[PBEsol] InSb [#63], (010) biaxial strain, ε∥ = +3.6%, ε⊥ = 0: N(E) within ~0.4 eV of EF = 0.425 states/eV per atom, strain energy = 22.02 meV per atom, direction-averaged in-plane stress σip (positive for tension) = 2.921 GPa